r2SCAN+rVV10 gives a CuInP2S6-type monolayer of CuInP2S6 (at -2% biaxial strain, relaxed from a polar start, dipole pointing up) (remark: this method missed its lab check) a height of the mobile cation above the layer's middle of 1.365 Å.